{"compound": "K4PtH6", "space_group": "R-3m", "method": "r²SCAN", "formation enthalpy [eV atom⁻¹]": -0.4}
{"compound": "CaMgCd4", "space_group": "No. 191", "method": "r²SCAN", "formation enthalpy [eV atom⁻¹]": -0.2}
{"compound": "Yb3SiO", "space_group": "No. 62", "method": "r2SCAN+rVV10", "formation enthalpy [eV atom⁻¹]": -1.7}
{"compound": "NaBaBr3", "space_group": "No. 62", "method": "r²SCAN", "formation enthalpy [eV atom⁻¹]": -2.2}
{"compound": "B2O3", "space_group": "Imm2", "measured": "B2O3 (hexagonal, P3121): formation enthalpy = -1273.5 kJ/mol (298 K)", "method": "r²SCAN", "formation enthalpy [eV atom⁻¹]": -2.5}
{"compound": "RhAsS", "space_group": "No. 29", "method": "r²SCAN", "formation enthalpy [eV atom⁻¹]": -0.7}
{"compound": "AgTmTe2", "space_group": "No. 156", "method": "r2SCAN+rVV10", "formation enthalpy [eV atom⁻¹]": -1.0}
{"compound": "KCu3S2", "space_group": "No. 164", "method": "HSE", "formation enthalpy [eV atom⁻¹]": -0.7}
{"compound": "In2ZrBr6", "space_group": "No. 148", "method": "r2SCAN+rVV10", "formation enthalpy [eV atom⁻¹]": -1.2}
{"compound": "Th7P8", "space_group": "No. 225", "method": "r²SCAN", "formation enthalpy [eV atom⁻¹]": -1.6}
{"compound": "Ba2Cd", "space_group": "No. 140", "method": "r²SCAN", "formation enthalpy [eV atom⁻¹]": -0.2}
{"compound": "Na2ThTi3O9", "space_group": "No. 165", "method": "r²SCAN", "formation enthalpy [eV atom⁻¹]": -3.2}
{"compound": "KZn(CO3)F", "space_group": "No. 188", "method": "r²SCAN", "formation enthalpy [eV atom⁻¹]": -2.0}
{"compound": "Ti2MoGa", "space_group": "No. 225", "method": "r²SCAN", "formation enthalpy [eV atom⁻¹]": -0.4}
{"compound": "HfNiSb", "space_group": "F-43m", "method": "r²SCAN", "formation enthalpy [eV atom⁻¹]": -0.6}
{"compound": "CsPbClF2", "space_group": "No. 99", "method": "r2SCAN+rVV10", "formation enthalpy [eV atom⁻¹]": -2.4}
{"compound": "Li2VWO6", "space_group": "P1", "method": "r²SCAN", "formation enthalpy [eV atom⁻¹]": -2.5}
{"compound": "SrCaTi2O6", "space_group": "Pmc21", "method": "r2SCAN+rVV10", "formation enthalpy [eV atom⁻¹]": -3.5}
{"compound": "Rb2CaBiI", "space_group": "No. 129", "method": "rev-vdW-DF2", "formation enthalpy [eV atom⁻¹]": -1.0}
{"compound": "Ca2Ga2Sb", "space_group": "No. 166", "method": "r²SCAN", "formation enthalpy [eV atom⁻¹]": -0.7}
{"compound": "ZnH(BF4)", "space_group": "C2/c", "method": "HSE06+D3", "formation enthalpy [eV atom⁻¹]": -2.2}
{"compound": "CsCuI4", "space_group": "No. 8", "method": "r2SCAN+rVV10", "formation enthalpy [eV atom⁻¹]": -0.6}
{"compound": "RbScS2", "space_group": "No. 166", "method": "r²SCAN", "formation enthalpy [eV atom⁻¹]": -2.0}
{"compound": "RaPbO3", "space_group": "No. 221", "method": "r2SCAN+rVV10", "formation enthalpy [eV atom⁻¹]": -1.9}